Computed values

formula  symmetry  system  theory  remark  result
Mo(CH$_{2}$CHCHCH$_{2}$)$_{3}$(g) + 6 HCHO(g) → Mo(s) + 6 C$_{2}$H$_{2}$(g) + 6 CO(g) + 9 H$_{2}$(g)  -  -  RPBE//rev-vdW-DF2  this method missed its lab check, putting depositions too far uphill  ΔE$_{elec}$ of reaction 13.43 eV; ΔG$_{rxn}$ (200 °C, each gas at 1 bar) 1.74 eV; ΔG$_{rxn}$ (300 °C, each gas at 1 bar) -0.26 eV; ΔG$_{rxn}$ (400 °C, each gas at 1 bar) -2.28 eV
Si$_{3}$N$_{4}$ (amorphous, surface F: 4.3 nm⁻², surface NH: 4.3 nm⁻²)  -  etch step (*N)3SiF + HF(g) + H2O(g) → (*N)2SiF2 + *NH + H2O(g) (HF breaking the Si-N back bond, with H2O as the proton's relay), at the Si that starts bonded to F at 1.58, N at 1.73, N at 1.77 and N at 1.80 Å, whose 1.77 Å bond breaks, 1.16 nm² cell  r²SCAN+rVV10  not checked against measurements; one patch of a glass that a learned potential made; one site of one small amorphous model; the surface is metastable, as it has a lower form  energy change on co-adsorbing the two unreacted molecules (negative means bound) -1.24 eV; ΔE$_{rxn}$ (separated reactants → separated products, best site found) -2.05 eV
free pair of neutral rhodium and mercury atoms  -  lowest electronic state found, relative to the separate atoms  scalar-relativistic r²SCAN  not checked against measurements  two-body interaction energy at 0.4 Å separation 8073.2 eV; two-body interaction energy at 0.45 Å separation 5619.9 eV; two-body interaction energy at 0.5 Å separation 4025.6 eV; two-body interaction energy at 0.6 Å separation 2218.3 eV; two-body interaction energy at 0.7 Å separation 1280.3 eV; two-body interaction energy at 0.8 Å separation 751.6 eV
bare α-quartz SiO2(0001), closed by siloxane bridges  -  band of the C-H stretch of CH2 bonded to C and N (the lower in wavenumber of 2 such; 2 modes per cell) at the reacting site after the step Hf(NEtMe)4 → Hf(NEtMe)3* + NEtMe*, 1.4 nm² cell  r²SCAN+rVV10  such values missed their lab check in r2SCAN+rVV10; the product may have lower forms  minimum harmonic wavenumber among the band's modes 2896 cm⁻¹; highest harmonic normal-mode frequency within the band 2924 cm⁻¹
gas-phase dissociative ionization e⁻ + GeMe3(OPh) → GeMe2(OPh) + CH3⁺ + 2 e⁻  -  -  B2GP-PLYP-D3(BJ)//ωB97X-D3(BJ)  not checked against measurements  0 K thermochemical limit for the reaction 13.15 eV
amorphous In-Ga-Zn oxide (In:Ga:Zn = 1:2:1)  -  In atom (bonded to 5 O; to 6 O without the defect; 2.58 Å from the defect) at an O vacancy holding one H (charge -1; as H on metal; the missing O was bonded to 3 Ga; nearest metals In at 1.6 Å, Zn at 1.7 Å, In at 2.6 Å, Ga at 2.7 Å and Zn at 3.9 Å)  LAK on r²SCAN geometries  such values missed their lab check, which had only other elements; a learned potential made the glass; metals trap two of the electrons, and in HSE06 such forms are almost never as stable as charge +1  ¹¹⁵In NMR quadrupolar coupling parameter C_Q 141 MHz
gas-phase dissociation ZnMe2(OMe2)⁺ → ZnMe(OMe2)⁺ + CH3  -  -  ωB97M-V//ωB97X-D3(BJ)  not checked against measurements  0 K dissociation energy 0.44 eV
3C-SiC  -  Cd substitutional on Si, charge -2, no free-carrier scattering, 1e20 defects/cm³  PBEsol (partly with r²SCAN force constants) + T-matrix and Boltzmann transport  the same calculation in r2SCAN missed its lab check on dopants that give free carriers; the defect's scattering is probably a little low; may not be converged in the phonon mesh; from a small supercell, whose images affect the defect strongly  lattice contribution to thermal conductivity at 300 K including boundary scattering with L$_{b}$ = 20 nm 29.7 W/(m·K); lattice contribution to thermal conductivity at 300 K including boundary scattering with L$_{b}$ = 100 nm 64.9 W/(m·K); lattice contribution to thermal conductivity at 300 K including boundary scattering with L$_{b}$ = 1000 nm 102 W/(m·K)
bulk hcp Ti  -  stress-free  r²SCAN+rVV10  not checked against measurements  lattice constant a 2.927 Å; lattice constant c 4.626 Å
clean (10$\bar{1}$0)-oriented AlN surface  -  O atom (in C2H5O; bonded to C, and to Al of the surface) of reacted EtOH (split into C2H5O (on Al) and H (on N)), coverage 1.08 per nm²  r²SCAN ΔSCF on r²SCAN+rVV10 geometries  not checked against measurements; other products may be lower  core-level O 1s binding-energy shift (relative to O bonded to H and C in gaseous EtOH) -3.19 eV; initial-state part of the O 1s shift (relative to O bonded to H and C in gaseous EtOH) -1.07 eV; final-state (screening) part of the O 1s shift (relative to O bonded to H and C in gaseous EtOH) -2.12 eV
O monovacancy close to the am-Al$_{2}$O$_{3}$/beta-Ga$_{2}$O$_{3}$($\bar{2}$01) heterointerface  -  6.0 Å into the β-Ga2O3 from interface 1, total charge 0, reaction: the O vacancy + H2 → 2 H on its cations  RPBE  one path at one site in one model; not checked against measurements  backward barrier 1.54 eV
freestanding HfO$_{2}$ membrane with (100) faces and 6 cation layers, derived from the polar oIII polymorph (Pca2_1)  -  polar axis c, with 1 NH3 taken up on each face per 25 Å² cell  one-shot HSE06 on r²SCAN+rVV10 orbitals and geometries  not checked against measurements; sensitive to the arrangement of H; the k-mesh can miss a band edge  ionisation energy on the higher-vacuum-level side 6.63 eV; lower of the two faces' vacuum levels minus the valence band edge energy 5.41 eV; depth of the conduction band minimum below the higher of the two surface vacuum levels 1.70 eV; electron affinity (EA) on the lower-vacuum-level side 0.48 eV; calculated band-gap energy (counting any surface states) 4.93 eV
AbC AcB-stacked antiparallel heterobilayer of SnSe$_{2}$ on HfSe$_{2}$  -  sites lettered from the bottom, anions in capitals, strained to a common lattice  r²SCAN+rVV10  not checked against measurements  VB edge position at Γ relative to E$_{vac}$ on the upper side -5.974 eV; contribution of layer 1 from the bottom to the valence band maximum 99 %; contribution of layer 2 from the bottom to the valence band maximum 1 %; CB edge position (M point) vs. top vacuum level -5.202 eV; contribution of layer 1 from the bottom to the conduction band minimum 2 %; contribution of layer 2 from the bottom to the conduction band minimum 98 %
L12 ScAl$_{3}$  Pm$\bar{3}$m  r2SCAN structure  LAK  -  ballistic conductance per unit area across the (001) plane 0.580 ×10¹⁵ S/m²; ballistic conductance per unit area across the (110) plane 0.570 ×10¹⁵ S/m²; ballistic conductance per unit area across the (111) plane 0.545 ×10¹⁵ S/m²
polar Pca2₁ phase of HfO$_{2}$ with 6.25 cat.% Ce  -  (111) film at -2% biaxial strain, one quasi-random Hf30Ce2O64 cell, uniform polarization reversal through the tetragonal structure  r²SCAN+rVV10  the tetragonal structure is distorted  anion switching displacement relative to the cations (mean) 0.585 angstrom; effective anion charge averaged over the switching path -1.95 e
interstitial O$_{2}$ molecule in amorphous In-Ga-Zn oxide (In:Ga:Zn = 1:1:2)  -  at a site beside a void where it rests at charge 0 as a triplet O2 molecule, with O bonded to no metal, and O bonded to no metal, Fermi level at the conduction band minimum, against O2 gas  HISS  a learned potential made the glass; not checked against measurements, and a related check on crystals missed; without dispersion; one site in one model; includes a lasting rearrangement of the glass  E$_{f}$ (q = -1) -0.31 eV; E$_{f}$ (q = -2) -1.94 eV
cluster of 4 Ru atoms on a MoSe$_{2}$ monolayer  -  lowest form found, unreacted with the surface  rev-vdW-DF2  the same calculation in r2SCAN+rVV10 missed its lab check  island binding energy per atom with respect to well-separated adatoms (> 0 if bound) 1.35 eV; energy cost of splitting off one atom as an isolated adatom 2.62 eV; energy per atom relative to the bulk metal 3.01 eV; average binding energy per atom of the supported cluster, free-atom reference (positive = bound) 4.15 eV
amorphous indium-gallium oxide (1:5 In:Ga)  -  Ga atom (bonded to 4 O at 1.81 to 1.88 Å) (the lower in coupling of 2 such), defect-free, quenched sample 2  r²SCAN with semicore states  such values missed their lab check; a learned potential made the glass  ⁷¹Ga quadrupole coupling constant (C_Q) -19.4 MHz
a-In–Ga–Zn–O with cation ratio In:Ga:Zn = 3:1:1  -  O atom (of a hydroxyl; neighbours In at 2.12 Å (which has 7 O), In at 2.18 Å (6 O); H at 0.992 Å; 0.99 Å from the defect) at interstitial H (charge +1; as a hydroxyl; nearest metals In at 2.4 Å, In at 2.8 Å, Zn at 2.8 Å, In at 2.8 Å and In at 2.9 Å), 1 eV broadening, energy scale calibrated to ZnO's measured peak  r²SCAN with half a core hole  such values missed their lab check; a learned potential made the glass  E$_{onset}$ (O K-edge, σ = 0.25 Mb) 532.70 eV; O K-edge XAS centroid (528–548 eV) 540.02 eV; O K-edge XAS peak position (1st of 4 peaks) 534.5 eV; energy of the 2nd of 4 maxima in the oxygen K-edge X-ray absorption spectrum 536.3 eV; energy of the 3rd of 4 peaks in the O K-edge XAS spectrum 539.4 eV; location of the 4th of 4 maxima in the O K-edge absorption cross-section 541.5 eV
gas-phase reaction Sn(NMe2)3 → Sn(NMe2)2 + NMe2  -  -  a collision-limit estimate on PBE0-D3(BJ)  not checked against measurements  upper-limit estimate of log10(k$_{∞}$ / s⁻¹) at T = 200 °C 10.1; upper-limit estimate of log10(k$_{∞}$ / s⁻¹) at T = 300 °C 11.7; upper-limit estimate of log10(k$_{∞}$ / s⁻¹) at T = 400 °C 12.8
gaseous AsS⁻  -  triplet, anion of: arsenic monosulfide  ωB97X-D3(BJ)  -  net Hirshfeld charge on the As atom -0.44 e; net Hirshfeld charge on the S atom -0.56 e; integrated spin density on the As atom (Hirshfeld partitioning) 1.46; integrated spin density on the S atom (Hirshfeld partitioning) 0.54
hydroxylated α-Al2O3(0001), with 15.3 bridging OH per nm²  -  C atom (bonded to 3 H and C; one of 3 alike) of intact adsorbed AlEt3, coverage 0.73 per nm²  r²SCAN ΔSCF on r²SCAN+rVV10 geometries  its lab check passed, but had no case like this  C 1s XPS peak position on a binding-energy scale zeroed at the adsorbate-free surface's vacuum level and calibrated with one measured line 288.61 eV
low-density a-InGaZnO$_{4}$ (ρ = 4.75 g/cm³)  -  O atom (bonded to 2 Ga and 2 Zn; to 1 In, 2 Ga and 1 Zn without the defect; 3.28 Å from the defect) at interstitial H (charge -1; as H on metal; nearest metals In at 1.8 Å, Ga at 2.7 Å, Zn at 2.8 Å, Ga at 3.1 Å and In at 3.3 Å)  HSE06 on r²SCAN geometries  such values missed their lab check; a learned potential made the glass; usually not the lowest form at this charge; the sign means little, as η is near 1  C_Q(¹⁷O) 3.25 MHz
amorphous TaB$_{2}$ with one added Ag atom  -  relaxed from the largest voids, mean over sites  PBEsol on r²SCAN geometries  not checked against measurements; a learned potential made the glass  formation energy with μ_Ag = E(bulk Ag) 2.51 eV
amorphous Ta2O5 with 4.7 OH per nm²  -  H2O adsorbed on a full inhibitor layer of aniline (bound by aniline + OH* → C6H6N* + H2O; 3.9 per nm²), 1.27 nm² cell, gas at 10 Pa  transition-state theory on r²SCAN+rVV10  this method missed its lab check on layers' densities and losses; one patch of a glass that a learned potential made; the slab has a lower form  log10 of the equilibrium fractional coverage of the molecular (non-dissociated) precursor state at 250 °C, ignoring its reactions -3.6
H$_{2}$O$_{2}$ on mono-F-terminated Si(100)-(2×1), both dimer atoms carrying one F each  -  coverage 0.85 per nm², reacted: split into 2 × OH (on Si), 1 O-O bond opened  RPBE-D3//r²SCAN+rVV10  not checked against measurements; other products may be lower  ΔE$_{ads}$, reactive, from the gas phase (exothermic < 0) -5.21 eV
free pair of neutral chlorine and zinc atoms  -  lowest electronic state found, the interaction energy over the bare nuclei's repulsion  scalar-relativistic r²SCAN  not checked against measurements  screening function at an interatomic distance of 0.5 Å 0.0674; screening function at an interatomic distance of 0.6 Å 0.0443; screening function at an interatomic distance of 0.7 Å 0.0287; screening function at an interatomic distance of 0.8 Å 0.0192; screening function at an interatomic distance of 0.9 Å 0.0134; screening function at an interatomic distance of 1 Å 0.00950
cubic BAs  -  Zr substitutional on B, charge +1, Zr relaxed off the site, no free-carrier scattering, 1e20 defects/cm³  r²SCAN + T-matrix and Boltzmann transport  this method missed its lab check on dopants that give free carriers  average rate of phonon scattering by defects at 1.5 THz from bond-stiffness changes alone 0.72 ns⁻¹; average rate of phonon scattering by defects at 2 THz from bond-stiffness changes alone 2.5 ns⁻¹; average rate of phonon scattering by defects at 3 THz from bond-stiffness changes alone 20 ns⁻¹; average rate of phonon scattering by defects at 4 THz from bond-stiffness changes alone 150 ns⁻¹; average rate of phonon scattering by defects at 6 THz from bond-stiffness changes alone 91 ns⁻¹; average rate of phonon scattering by defects at 8 THz from bond-stiffness changes alone 89 ns⁻¹
clean (111) surface of copper  -  Si atom (bonded to 3 H and C, and to 2 Cu of the surface) of intact adsorbed SiH3Me, coverage 1.14 per nm²  r²SCAN on r²SCAN+rVV10 geometries  -  ground-state q$_{Bader}$(Si) 2.21 e; Bader charge of Si with the core hole (hole charge included) 1.04 e; ΔN$_{Bader}$ of the adsorbate (core-hole state minus ground state, overestimates charge transfer) 0.97
vacant O site near the boundary between non-crystalline Al$_{2}$O$_{3}$ and non-crystalline InGa$_{3}$Zn$_{2}$O$_{8}$  -  4.9 Å into the amorphous InGa3Zn2O8 from interface 1, total charge +2, reaction: H in the O vacancy + H on a nearby anion → the vacancy + H2  HISS  one path at one site in one model; not checked against measurements  E$_{TS}$ − E$_{IS}$ 1.27 eV; backward barrier 0.00 eV; energy change of the reaction (products minus reactants) 1.27 eV
Pt$_{2}$W  Immm  r2SCAN structure, axes a < b < c  DFT-PBEsol  -  average Fermi velocity 6.42 ×10⁵ m/s
hafnon (HfSiO$_{4}$)  -  B substitutional on O  hybrid DFT (HSE06)  a charge may not be stable; the host's gap may be too narrow  triple donor level (+3/+2) above E$_{v}$ 3.75 eV; triple donor level (+3/+2) below E$_{c}$ 3.47 eV; double donor level (+2/+1) above E$_{v}$ 3.84 eV; double donor level (+2/+1) below E$_{c}$ 3.37 eV